DFT results

* AuAg5 (P-3m1), Li incorporated on the Ag sublattice (site 2 of 3), 1 of 20 replaced: DFT-PBEsol (remark: doubtful) density of states within about 0.4 eV of the Fermi energy 0.256 states/eV per atom
* RuCuAl4 (P4/mmm), neutral Al self-interstitial, 24 atoms/cell: DFT-r2SCAN density of states within about 0.4 eV of the Fermi energy 0.357 states/eV per atom
* MoRu2Al (Fm-3m): AM05 density of states within about 0.4 eV of the Fermi energy 0.760 states/eV per atom
* WTi3O8 (Cmmm), Ta incorporated on the Ti sublattice (site 1 of 2), 1 of 6 replaced: DFT-PBEsol density of states within about 0.4 eV of the Fermi energy 0.495 states/eV per atom
* Mg2Mn2N (Cmmm): r²SCAN+rVV10 density of states within about 0.4 eV of the Fermi energy 0.446 states/eV per atom, maximum atom-resolved spin moment 4.087 Bohr magnetons
* Cr3Si-type Mo3Os, neutral vacant Os site, 32 atoms/cell: DFT-r2SCAN density of states within about 0.4 eV of the Fermi energy 0.927 states/eV per atom
* SbNbS4 (P-6m2), W incorporated on the Nb sublattice, 1 of 4 replaced: vdW-DF-cx (remark: doubtful) density of states within about 0.4 eV of the Fermi energy 0.494 states/eV per atom
* PdAu (R-3m), Pt substituting for Au, under -0.5% of biaxial strain in the (0001) plane ({111} on the underlying cubic axes), 1 in 16: PW91 (remark: doubtful) density of states within about 0.4 eV of the Fermi energy 0.692 states/eV per atom
* Ti3CN2 (P-3m1), neutral C-on-N antisite, 24-atom cell: DFT-PBEsol density of states within about 0.4 eV of the Fermi energy 0.341 states/eV per atom
* W2MoVS8 (Pmm2), Al incorporated on the W sublattice (site 2 of 2), 1 of 4 replaced: DFT (LDA) density of states within about 0.4 eV of the Fermi energy 0.357 states/eV per atom, net magnetic moment of the simulation cell (spin only) 0.002 Bohr magnetons, maximum atom-resolved spin moment 0.001 Bohr magnetons
* HfZr2N3 (P-3m1): DFT-PBEsol density of states within about 0.4 eV of the Fermi energy 0.318 states/eV per atom
* W3ZrGeSi4 (Cm): SCAN density of states within about 0.4 eV of the Fermi energy 0.181 states/eV per atom
* Mg6CuSn (Amm2), In incorporated on the Mg sublattice (site 1 of 4), dopant: In, 16.7%: DFT (LDA) density of states within about 0.4 eV of the Fermi energy 0.344 states/eV per atom
* Li2FeCoP2 (P-4m2), Ni incorporated on the Li sublattice, 1 of 8 replaced: DFT (LDA) density of states within about 0.4 eV of the Fermi energy 0.313 states/eV per atom
* Ba4As3 (I-43d), neutral O interstitial, 28-atom cell: PBE+D3(BJ) density of states within about 0.4 eV of the Fermi energy 0.623 states/eV per atom
* AgSnSe2 (R-3m), Sb substituting for Sn, 1 in 7: rSCAN density of states within about 0.4 eV of the Fermi energy 0.258 states/eV per atom
* PdCoSi4 (P4/mmm): DFT-PBEsol density of states within about 0.4 eV of the Fermi energy 0.242 states/eV per atom
* NbCr2 (P63/mmc): WC density of states within about 0.4 eV of the Fermi energy 1.070 states/eV per atom
* HfZrN2 (P4/nmm): DFT (LDA) density of states within about 0.4 eV of the Fermi energy 0.298 states/eV per atom
* In3NPAs (P3m1), Se incorporated on the P sublattice, 1 of 4 replaced: DFT (LDA) density of states within about 0.4 eV of the Fermi energy 0.119 states/eV per atom
* ordered Sn0.125Si0.375Ge0.5 (P3m1), neutral vacant Si site (next to 4 Si), 32 atoms/cell: LAK density of states within about 0.4 eV of the Fermi energy 0.154 states/eV per atom
* LaAuIn (P-62m), Cu incorporated on the Au sublattice (next to 6 In and 3 La), 1 of 9 replaced: DFT-PBEsol density of states within about 0.4 eV of the Fermi energy 0.563 states/eV per atom
* AgCuIn4 (I422), Li incorporated on the Cu sublattice, 1 of 4 replaced: DFT-PBEsol density of states within about 0.4 eV of the Fermi energy 0.372 states/eV per atom
* TaWN2 (P-6m2), O substituting for N, 12.5% O: DFT-r2SCAN density of states within about 0.4 eV of the Fermi energy 0.356 states/eV per atom